| Formula | Space group | Case | experimental value | Method | Remark | Result |
|---|---|---|---|---|---|---|
| GaAlTe2 | - | freestanding sheet, under an in-plane biaxial strain of +1.6% | - | PBE0@PBE | - | theoretical E_gap 3.07 eV |
| Co3NiSi4 | R3 | - | - | LDA | - | atomic volume 10.4 Å^3/atom |
| AuCl | P42/ncm | - | - | vdW-DF-C09 | - | hole effective mass mh* harmonically averaged over directions 0.802 m_0 |
| H | Cmmm | +0.75% shear strain between [010] and [100] | unstrained H2 (solid, P63/mmc): optical gap 11.1 eV (solid hydrogen, absorption edge, approximate) | r2SCAN+D3(BJ) | doubtful | theoretical E_gap 8.97 eV |
| Sc3Ni4Ge4 | Immm | - | - | PBE | - | maximum atom-resolved spin moment 0.000 Bohr magnetons |
| YSc2N3 | P2/m | - | - | PET-OMAD-S (machine-learned potential) | - | heat of formation -1.96 eV atom⁻¹ |
| GaBSb2 | P3m1 | - | - | PET-OMAD-S (machine-learned potential) | - | heat of formation 0.27 eV atom⁻¹ |
| AgSn2As2 | R-3m | - | - | r2SCAN | - | atomic volume 23.8 Å^3/atom |
| In2GaAs3 | P3m1 | under biaxial strain of +1.5% in the (0001) plane | - | PBEsol | doubtful: the gap is so narrow that the bands may be crossed or inverted | theoretical Eg^dir 0.044 eV |
| Pt2GeSi | Pmc21 | under biaxial strain of +2% in the (001) plane | - | PBEsol | - | lattice parameter a 3.725 Å; lattice parameter b 6.151 Å; lattice parameter c 5.555 Å; ρ_calc 12.81 g/cm^3; mean NN distance 2.443 Å; minimum first-shell distance around Si 2.395 Å |
| RbH8GaN4 | P4/n | - | - | SevenNet-l3i5+D3(BJ) (machine-learned potential) | - | lowest ω_opt(Γ) (< 0 if imaginary) 36.66 cm-1 |
| Sr2Cu3O5 | Immm | - | - | PBEsol | - | atomic volume 12.2 Å^3/atom |
| paraguanajuatite (Bi2Se3) | - | - | band gap 0.27 eV (tetradymite, 298 K) | PBE+D3 | - | theoretical Eg^dir 0.220 eV |
| LiAu2PbSn2 | R3m | - | - | MACE-MPA-0 (machine-learned potential) | - | heat of formation -0.26 eV atom⁻¹ |
| KYCu2O4 | Amm2 | - | - | PBE | doubtful | maximum atom-resolved spin moment 0.182 Bohr magnetons |
| Pt6PbSb | P4/mmm | -0.75% [110] uniaxial strain | - | PET-OMat-S (machine-learned potential) | - | atomic volume 17.3 Å^3/atom |
| TaW6Mo | P2/m | - | - | EAM (force field) | - | compression modulus 287 GPa |
| SrPbTi2O6 | I4mm | - | - | r2SCAN | doubtful: it includes the strain energy of another functional's geometry | heat of formation -3.03 eV atom⁻¹ |
| PbGeSi4N8 | Pm | - | - | LDA | - | me* 0.53 m_0 |
| CaZn3Te4 | Amm2 | - | - | WC | doubtful: it includes the strain energy of another functional's geometry | heat of formation -0.52 eV atom⁻¹ |
| Zr2Ni2ZnGe | Amm2 | - | - | PBE | - | heat of formation -0.47 eV atom⁻¹ |
| Co5Pd | P-3m1 | -2.4% [1-100] uniaxial strain | - | MACE-MPA-0 (machine-learned potential) | - | atomic volume 11.7 Å^3/atom |
| Au2GeP2 | Cmcm | in the unit cell of Au2PbP2 | - | PBEsol | doubtful | N(E) within ~0.2 eV of EF 0.316 states/eV per atom |
| rock-salt AgBr | Fm-3m | - | AgBr (phase not stated): smallest direct gap 4.44 eV (4.2 K, exciton peak plus binding energy, optical absorption) | GW (G₀W₀@LDA) | - | theoretical Eg^dir 3.728 eV |